* Li2FeSiO4 (Pmn2_1, orthorhombic), Cr at the Fe position (Cr_{Fe}), site fraction 1/4: r²SCAN net spin moment of the cell 16 μB, largest spin moment on one atom 3.409 μB
* ilmenite-type ZnSiO3, Cd at the Si position (Cd_{Si}), site fraction 1/14: r²SCAN net spin moment of the cell 2 μB, largest spin moment on one atom 0.225 μB
* B3 AlP, vanadium at the Al position, site fraction 1/27: SCAN+rVV10 net spin moment of the cell 1.999 μB, largest spin moment on one atom 1.865 μB
* HfVCo4 (F-43m), neutral Hf vacancy, 24-atom cell: optB86b-vdW (remark: doubtful) net spin moment of the cell 0.044 μB
* Y2Si2O7 (P2_1/m, monoclinic), Cr at the Si position (Cr_{Si}) (site 2 of 2), site fraction 1/8: GGA-PBEsol net spin moment of the cell 2 μB
* cubic ZrV2O7 (Pa-3, cubic), W at the vanadium position (W_{V}), site fraction 1/8: HSE (remark: doubtful) net spin moment of the cell 1 μB
* In2Ge2O7 (Fd-3m, cubic), Na at the Ge position (Na_{Ge}), site fraction 1/8: r²SCAN net spin moment of the cell 3 μB, largest spin moment on one atom 0.283 μB
* CaMnC2O6 (R-3), Bi substituting for Ca, 1 in 4: GGA-PBEsol net spin moment of the cell 19 μB, largest spin moment on one atom 4.457 μB
* SnSi2N4 (Cc, monoclinic), neutral vacancy on the Sn sublattice (V_{Sn}), 28 atoms/cell: r²SCAN net spin moment of the cell 4 μB
* zeta-V2O5, neutral vacancy on the O sublattice (v_{O}) (site 7 of 8), 42 atoms/cell: GGA-PBEsol (remark: doubtful: the moment doesn't fit the electron count, so bands are partly filled on this k-mesh) net spin moment of the cell 1.333 μB, largest spin moment on one atom 0.231 μB
* Ga2Al3N5 (Imm2, orthorhombic), Cd at the Al position (Cd_{Al}) (site 2 of 2), site fraction 1/15: optB86b-vdW net spin moment of the cell 0.964 μB, largest spin moment on one atom 0.113 μB
* SrLuCuSe3 (Cmcm, orthorhombic), Zr at the Lu position (Zr_{Lu}), site fraction 1/6: r²SCAN net spin moment of the cell 1 μB, largest spin moment on one atom 0.570 μB
* CsAlCl4 (Pnma, orthorhombic), S at the Cl position (S_{Cl}) (site 1 of 3), site fraction 1/32: GGA-PBEsol net spin moment of the cell 1 μB, largest spin moment on one atom 0.507 μB
* MgV2O6 (C2/m, monoclinic), Br at the O position (Br_{O}) (2-fold site), site fraction 1/36: N12 net spin moment of the cell 1 μB, largest spin moment on one atom 0.764 μB
* Cs2SeCl6 (Fm-3m), neutral Cs interstitial, 36-atom cell: GGA-PBEsol net spin moment of the cell 1 μB, largest spin moment on one atom 0.392 μB
* NbOCl2Br (C2, monoclinic), S at the Br position (S_{Br}), site fraction 1/6: r2SCAN+D3(BJ)-ATM net spin moment of the cell 1 μB, largest spin moment on one atom 0.649 μB
* Cs2U2O7 (C2/m, monoclinic), neutral vacancy on the O sublattice (V_{O}) (4-fold site), 33 atoms/cell: PBEsol+SOC (remark: doubtful: the moment doesn't fit the electron count, so bands are partly filled on this k-mesh) net spin moment of the cell 1.1 μB, largest spin moment on one atom 0.738 μB, largest orbital moment on one atom, in size 0.981 μB
* MgC2 (P4_2/mnm, tetragonal), Ru at the Mg position (Ru_{Mg}), Ru doping level: 25%: DFT-LDA (remark: doubtful) net spin moment of the cell 0.361 μB, largest spin moment on one atom 0.252 μB
* TaNb3O10 (P1, triclinic), neutral vacancy on the Nb sublattice (V_{Nb}) (site 2 of 3), 28 atoms/cell: r2SCAN+D3(BJ) net spin moment of the cell 1 μB, largest spin moment on one atom 0.399 μB
* Cd2Zn2Se3Te (Pm, monoclinic), neutral Te-on-Cd antisite (Te_{Cd}) (site 3 of 4), 32 atoms/cell: r²SCAN (remark: doubtful: the moment doesn't fit the electron count, so bands are partly filled on this k-mesh) net spin moment of the cell 1.778 μB, largest spin moment on one atom 0.608 μB
* montroydite (HgO) (Pnma, orthorhombic), Mn at the Hg position (Mn_{Hg}), site fraction 1/16: rVV10 (remark: doubtful: the moment doesn't fit the electron count, so bands are partly filled on this k-mesh) net spin moment of the cell 3.963 μB, largest spin moment on one atom 3.133 μB
* cinnabar (HgS) (P3_221, trigonal), Re at the Hg position (Re_{Hg}), site fraction 1/12: PBEsol+SOC (remark: doubtful: the moment doesn't fit the electron count, so bands are partly filled on this k-mesh) net spin moment of the cell 0.787 μB, largest spin moment on one atom 0.575 μB, largest orbital moment on one atom, in size 0.013 μB
* Hf3ZrO8 (I-42m, tetragonal), Nb at the Hf position (Nb_{Hf}) (site 2 of 2), site fraction 1/12: MN15-L net spin moment of the cell 1 μB, largest spin moment on one atom 0.803 μB
* CdZn2S2Te (Imm2, orthorhombic), P at the Te position (P_{Te}), site fraction 1/5: r2SCAN+D4 net spin moment of the cell 1 μB, largest spin moment on one atom 0.290 μB